DFT results

formula  symmetry  theory  remark  result
HfMoN2  P-6m2  DFT-PBE  -  density of states within about 0.2 eV of the Fermi level 0.639 states/eV per atom
Al5BP6  Cm  DFT-r2SCAN  -  calculated band gap 1.58 eV
LiNbBr3  P63/mmc  DFT-r2SCAN  -  energy of formation -1.05 eV per atom
LiAlHf2O6  P4/mmm  MACE-MPA-0 (machine-learned potential)  without LO-TO splitting  top optical phonon 808 cm⁻¹